formula & case & method & remark & EA [eV] \\
\hline
ordered MoS$_{0.5}$Se$_{1.5}$ & two-dimensional (2D) nanosheet, biaxial strain ε$_{∥}$ = -0.8% & DFT (LDA) & doubtful & 4.29 \\
VS$_{2}$ (vanadium disulfide) & two-dimensional (2D) nanosheet & MS2 & - & 5.84 \\
ordered ZrS$_{0.25}$Se$_{1.75}$ & two-dimensional (2D) nanosheet, biaxial strain ε$_{∥}$ = +3% & DFT-r2SCAN & - & 5.04 \\
PtZrSe$_{2}$Te$_{2}$ & two-dimensional (2D) nanosheet & DFT (LDA) & doubtful & 4.80 \\
SnZrS$_{4}$ & two-dimensional (2D) nanosheet & PW91 & - & 6.35 \\
ScSbTe3 & sheet & DFT-PBE & - & 4.80 \\
CoBr2 & sheet, +2.4% uniaxial strain along a shortest lattice vector, other dimensions held & revPBE & - & 5.49 \\
BiSbSTe2 & sheet, -1% biaxial strain in its plane & DFT-HSE06 & - & 4.17 \\
InSe (indium monoselenide) & two-dimensional (2D) nanosheet & HSE06@PBE & - & 4.01 \\
Al2PBr & sheet & rSCAN & - & 4.29 \\
ordered Mg$_{0.5}$Cd$_{0.5}$Cl$_{2}$ & two-dimensional (2D) nanosheet & DFT-PBEsol & - & 3.65 \\
SnSe (tin selenide) & two-dimensional (2D) nanosheet, in the unit cell of GeSe & DFT-PBEsol & - & 3.23 \\
ordered BiGaSe$_{0.5}$TeS$_{1.5}$ & two-dimensional (2D) nanosheet & DFT-PBE & doubtful & 5.06 \\
SnS$_{2}$ (tin disulfide) & two-dimensional (2D) nanosheet & HSE06@PBE & - & 4.88 \\
SnPtS4 & sheet & DFT-PBE & - & 4.86 \\
ordered W$_{0.25}$Mo$_{0.75}$S$_{0.25}$Se$_{1.75}$ & two-dimensional (2D) nanosheet, biaxial strain ε$_{∥}$ = -2% & DFT-PBE & doubtful & 3.81 \\
Zr$_{3}$Cl$_{4}$F$_{2}$ & two-dimensional (2D) nanosheet, +1.5% in-plane uniaxial strain perpendicular to the shortest lattice vector & HSE06@PBE & - & 2.46 \\
SnSb2Te4 & sheet, +3% biaxial strain in its plane & HSE06@PBE & - & 4.51 \\
Sb2STe2 & sheet, +1.2% biaxial strain in its plane & DFT-PBE & - & 4.53 \\
ordered W$_{0.5}$Mo$_{0.5}$S$_{2}$ & two-dimensional (2D) nanosheet & DFT-HSE06 & - & 4.01 \\
Ga$_{2}$NCl & two-dimensional (2D) nanosheet & PBEsol+D3(BJ) & - & 3.46 \\
CrCl$_{3}$ (chromium(III) chloride) & two-dimensional (2D) nanosheet & DFT (LDA) & - & 4.93 \\
GaIn$_{2}$Se$_{2}$S & two-dimensional (2D) nanosheet, uniaxial ε = +1.5% along the shortest lattice translation & LAK & doubtful & 4.09 \\
SnS (tin monosulfide) & two-dimensional (2D) nanosheet, biaxial strain ε$_{∥}$ = +1.5% & DFT-r2SCAN & doubtful: it relaxed to a cell whose proportions differ from the given one's by over 8% & 3.06 \\
ZnO (zinc oxide) & two-dimensional (2D) nanosheet & PBE+D3 & - & 3.30 \\
WS$_{2}$ (tungsten disulfide) & two-dimensional (2D) nanosheet & rev-vdW-DF2 & - & 4.01 \\
PbPS$_{3}$ & two-dimensional (2D) nanosheet & SCAN & - & 4.10 \\
PtO2 & sheet & DFT-HSE06 & - & 5.08 \\
MoS2 & sheet & RPBE & - & 4.28 \\
HfSe$_{2}$ (hafnium diselenide) & two-dimensional (2D) nanosheet & RPBE+SOC & - & 4.82 \\
GeSb$_{2}$Te$_{4}$ (GST124) & two-dimensional (2D) nanosheet, +1% in-plane uniaxial strain perpendicular to the shortest lattice vector, other dimensions fixed & HSE06@PBE & doubtful & 4.12 \\
WSTe & two-dimensional (2D) nanosheet & RPBE & doubtful & 3.93 \\